{"compound": "HfTi3CN3", "space_group": "Pm-3m", "method": "DFT-r2SCAN", "energy of formation [eV/atom]": -1.78}
{"compound": "HfSiC2", "space_group": "P3m1", "system": "-1% [0001] uniaxial strain", "method": "DFT-r2SCAN", "lattice constant a [Å]": 3.376, "lattice constant c [Å]": 5.285, "density [g/cm³]": 7.340, "mean distance to the nearest neighbour [Å]": 1.943, "shortest distance from Hf to its first shell of neighbours [Å]": 2.074, "longest distance from Hf to its first shell of neighbours [Å]": 2.224}